Computed values

At the r²SCAN level, CuInSn in P63mc (on the lattice of AuInSn) shows a mean distance to the nearest neighbour of 2.726 Å and a mean distance from the Cu site to its 7 nearest neighbours of 2.802 Å.

At the PET-MAD-S 1.6 (machine-learned potential) level, K2SCl6 in Fm-3m, cubic shows a lowest optical phonon at the zone centre (negative if imaginary) of 27.93 cm⁻¹.

According to B1WC, AlSbO4 (aluminium antimonate) in P21/c, monoclinic has a theoretical smallest direct gap of 3.498 eV.

At the HSE06 level, WRuIr2 in I4/mmm shows a density of states within about 0.2 eV of the Fermi level of 0.469 states/eV per atom and a mean Fermi velocity of 5.412 10⁵ m/s.

At the r²SCAN level, Rh2Ni2MgIn3 in Fmmm shows an energy of formation of -0.34 eV/atom.

At the LAK level, Ta2W3V4 in P-3m1, trigonal shows a density of states within about 0.2 eV of the Fermi level of 1.055 states/eV per atom.

At the mBEEF level, MgCdInBi in Pmmm (-0.8% uniaxial strain along [001]) shows a theoretical band gap of 0.00 eV.

At the r²SCAN level, Ga3AlSbAs3 in Amm2, orthorhombic shows a theoretical band gap of 0.22 eV.